Simulation summary

CH₃CH₂OH* → CH₂CH₂OH* + H* on EtCp-precovered Rh(111) (1.9 EtCp/nm²), 1.57 nm² surface supercell / r2SCAN+rVV10//rev-vdW-DF2 (remark: not checked against measurements; the slab's lower magnetic state isn't used) / energy of reaction with all species adsorbed separately -0.16 eV
gallium mononitride, F–Ge complex (F_N–Ge_Ga), net spin moment: 0 μB for charge +3, 1 μB for charge +2 / DD-r2SCAN (remark: one charge is never the lowest (negative U); the pair isn't bound at some charges) / (3+/2+) triple donor level above the valence band 1.65 eV / (3+/2+) triple donor level below the conduction band 2.04 eV
a-InGaZnO (In:Ga:Zn = 4:1:1), In atom (bonded to 5 O; 3.88 Å from the defect) at an O vacancy holding one H (charge +1; as H on metal; the missing O was bonded to 3 In and 1 Zn; nearest metals In at 2.2 Å, In at 2.3 Å, Zn at 2.5 Å, In at 2.6 Å and Ga at 3.3 Å) / r2SCAN meta-GGA (remark: such values missed their lab check, which had only other elements; a learned potential made the glass) / ¹¹⁵In nuclear quadrupole coupling constant (C_Q) -169 MHz / electric field gradient asymmetry parameter 0.89
monoclinic ZrO2 [P21/c], Al on Zr's site next to Si on Zr's site, charge -1, atom: Si with 4 O at 1.65 to 1.67 Å, part of the defect / HSE06 ΔSCF on r2SCAN geometries (remark: such values missed their lab check; the frozen core may make Si's shifts 10 to 20% too large) / Si 2p core-level shift with respect to Si_Zr in the 0 charge state -0.69 eV
clean Cu(111), C atom (bonded to 3 H and N; one of 6 alike) of intact adsorbed ZrCp(NMe2)3, 0.67 nm⁻² coverage / r2SCAN+rVV10 / C-H bond length (min) 1.09 Å / maximum bond distance r_max(C–H) 1.10 Å / bond distance R(C–N) 1.46 Å / height above the topmost non-hydrogen atom of the adsorbate-free surface 2.8 Å
α-cristobalite SiO2(101) with 4.9 single silanols per nm², band of the O-H stretch of hydrogen-bonded OH bonded to Si (the higher in wavenumber of 2 such; one mode per cell) at the reacting site after the step Hf-O-H* + InMe3 → Hf-O-InMe2* + CH4 (earlier: HfCl4 binds at O-H and loses Cl as HCl, then H2O replaces the grafted group's Cl with OH, releasing HCl (three times)), 1.6 nm² cell / DFT (PBEsol) (remark: the product may have lower forms) / mean bond distance of the stretching bonds 1.004 Å
ZnF₂ (110) with one ZnF₂ unit added, reaction Zn* + F* + SiBr4(g) → ZnBr* + SiFBr3(g) at the added Zn atom (originally bonded to 5 F), surface unit cell of 1.65 nm² / RPBE//r2SCAN+rVV10 (remark: not checked against measurements) / energy change on ligand uptake -0.93 eV
Ta₂AlC [P6₃/mmc], interstitial F atom (Fᵢ), most stable position, F coordination: 3 Al + 2 Ta, F source: F₂(g) / PBEsol on rescaled r2SCAN geometries (remark: not checked against measurements) / energy of solution ΔE_sol (ZPE not included) -2.17 eV / solution energy E_sol with r²SCAN ZPE -2.16 eV